{"formula": "a free-standing (101) film of 6 cation layers cut from tetragonal (P42/nmc) ZrO2", "case": "indexed on a 3.6 × 3.6 × 5.2 Å cell, with 2 H2O taken up on each face, doped with 2 Y for Zr and 1 O vacancy per 45 Å² cell, dopants in the middle layers", "xc": "one-shot HSE06 on r2SCAN+rVV10 orbitals and geometries", "remark": "not checked against measurements; sensitive to the arrangement of H; the k-mesh can miss a band edge", "ionisation energy (face with the higher vacuum level) [eV]": 7.69, "ionisation energy (face with the lower vacuum level) [eV]": 7.30, "electron affinity (face with the higher vacuum level) [eV]": 2.18, "electron affinity (face with the lower vacuum level) [eV]": 1.79, "calculated band gap (counting any surface states) [eV]": 5.51}
{"formula": "CH2CNCCH* on Co/Si-terminated CoSi2(110)", "xc": "detailed balance with unit sticking on r2SCAN+rVV10//rev-vdW-DF2", "remark": "the same calculation in rev-vdW-DF2 missed its lab check on binding energies", "log10 of the desorption rate constant in s⁻¹ (200 °C)": -28.1, "log10 of the desorption rate constant in s⁻¹ (300 °C)": -19.5, "log10 of the desorption rate constant in s⁻¹ (400 °C)": -13.6}